Computed values

r2SCAN run on cubic Laves phase Cr2Ta, +2.25% biaxial strain in (111), no Poisson relaxation finished: lowest zone-center optical phonon frequency (negative if imaginary) = 140.9 1/cm
LDA run on GaHg3Sr in #107, with the lattice vectors of SrZn3Ga finished: D(E) averaged from about 0.2 eV below to about 0.2 eV above EF = 0.338 states/eV per atom
HSE06 run on NiAs-type TiSe, +2% biaxial strain in (11-20), no Poisson relaxation finished: lowest zone-center optical phonon frequency (negative if imaginary) = 165.2 1/cm
WC run on ZnAgCaSi2 in #119, biaxially strained by -1.5% in the (001) plane finished: D(E) averaged from about 0.2 eV below to about 0.2 eV above EF = 0.195 states/eV per atom
r2SCAN run on TaAu2Cu in P4mm finished: formation energy from the elements = 0.0 eV/atom
r2SCAN run on PdRuNb in #194 finished: volume = 15 A^3/atom
PBEsol run on InMn2B2 in #65 finished: D(E) averaged from about 0.4 eV below to about 0.4 eV above EF = 0.725 states/eV per atom, G_Hill = 85.49 GPa, isotropic Young's modulus in the Voigt–Reuss–Hill (VRH) scheme = 225.0 GPa, maximum zone-centre vibrational frequency of the computational cell = 930.5 1/cm, polycrystalline Poisson's ratio ν (Hill average) = 0.316, aggregate compressional wave velocity VP = 6.285 km s⁻¹
MS-PBEl run on TiRh2Al3 in P4/mmm finished: formation energy from the elements = -0.9 eV/atom